La3BeAlS7 [P63] was studied in r2SCAN, where its distance to the next valence band equals 0.03 eV. Within r2SCAN, intermetallic Sc<sub>3</sub>ZrAl<sub>8</sub> [#160] is found to have a states at the Fermi level per eV per atom of its element (Sc 3d) of 0.72, a states at the Fermi level per eV per atom of its element (Zr 4d) of 0.87 and a states at the Fermi level per eV per atom of its element (Al 3p) of 0.13. Within r2SCAN, Ca2Ir2Si [C2/c] is found to have a states at the Fermi level per eV per atom of its element (Ca 3d) of 0.13, a states at the Fermi level per eV per atom of its element (Ir 5d) of 0.21 and a states at the Fermi level per eV per atom of its element (Si 3p) of 0.19. copper manganese oxide (Cu<sub>3</sub>Mn<sub>4</sub>O<sub>12</sub>) [#204] was studied in r²SCAN+U, where its nearest neighbours (Cu–O) equals 1.85 Å and its nearest neighbours (Mn–O) equals 1.90 Å. Within HSE06, C<sub>8</sub>H<sub>8</sub>O<sub>3</sub>S [#14] is found to have a calculated least direct gap of 4.13 eV and a calculated band gap with spin-orbit coupling of 4.12 eV. TcSeS [F-43m] was studied in r2SCAN, where its energy of formation equals -0.68 eV per atom. C4H6ClCuN10 [P2/c] was studied in r²SCAN+rVV10, where its quadrupole coupling size (Cl) equals 19.4 MHz and its highest NQR line (Cl) equals 9.73 MHz. Within r2SCAN, intermetallic Y<sub>3</sub>Pt<sub>2</sub>Sn<sub>4</sub> [#12] is found to have a reflectance (450 nm) of 45 %, a reflectance (550 nm) of 45 %, a reflectance (633 nm) of 47 % and a reflectance (650 nm) of 47 %.